compound; system; functional; remark; one-third of the trace of the ¹H hyperfine tensor [MHz]; principal hyperfine parameter Aii of ¹H (smallest in magnitude) [MHz]; A_mid(¹H) (hyperfine principal value of intermediate magnitude) [MHz]; largest-magnitude principal value of the ¹H hyperfine tensor [MHz]
amorphous Ga-Zn oxide (Ga:Zn = 1:5); "H atom (neighbours Zn at 1.63 Å (which has 3 O), Zn at 1.71 Å (3 O); nearest O at 2.49 and 2.79 Å) at an O vacancy holding one H (charge 0; as H on metal; the missing O was bonded to 5 Zn; nearest metals Zn at 2.0 Å, Zn at 2.2 Å, Zn at 2.2 Å, Zn at 2.4 Å and Zn at 2.5 Å)"; DFT (r2SCAN); "not checked against measurements; a learned potential made the glass; it may ionize in a larger cell; this form is never the stable one in HSE06"; 49.5; 46.9; 47.2; 54.4
amorphous mixed oxide of indium, gallium and zinc in the atomic proportions 1:1:4; "H atom (neighbours Zn at 1.64 Å (which has 3 O), In at 2.13 Å (6 O); nearest O at 2.60 and 2.65 Å) at an O vacancy with one H 2.3 Å away (charge 0; as H on metal; the missing O was bonded to 1 In and 3 Zn; the metals nearest to the vacant site are Zn at 1.7 Å, Zn at 1.8 Å, Zn at 1.8 Å, In at 2.3 Å and Ga at 3.6 Å)"; DFT (r2SCAN); "not checked against measurements; a learned potential made the glass; it may ionize in a larger cell; this form is never the stable one in HSE06"; 146; 143; 145; 149
amorphous mixed oxide of indium, gallium and zinc in the atomic proportions 2:3:1; "H atom (neighbours Zn at 1.72 Å (which has 4 O), In at 1.93 Å (3 O); nearest O at 2.43 and 2.47 Å) at an O vacancy holding one H (charge 0; as H on metal; the missing O was bonded to 2 In, 1 Ga and 1 Zn; nearest metals In at 2.0 Å, Zn at 2.2 Å, Ga at 2.4 Å, In at 2.9 Å and Ga at 3.5 Å)"; LAK on r²SCAN geometries; "not checked against measurements; a learned potential made the glass; it may ionize in a larger cell; this form is never the stable one in HSE06"; 105; 103; 104; 109
amorphous Ga-Zn mixed oxide with a molar Ga-to-Zn ratio of 1:1; "H atom (neighbours Zn at 1.68 Å (which has 3 O), Zn at 1.72 Å (3 O); nearest O at 2.60 and 2.82 Å) at an O vacancy holding one H (charge 0; as H on metal; the missing O was bonded to 1 Ga and 3 Zn; nearest metals Zn at 1.9 Å, Zn at 2.1 Å, Ga at 2.1 Å, Zn at 3.0 Å and Ga at 3.3 Å)"; DFT (r2SCAN); "not checked against measurements; a learned potential made the glass; the structure isn't a minimum in HSE06; it may ionize in a larger cell; this form is never the stable one in HSE06"; 14.4; 13.1; 13.2; 16.9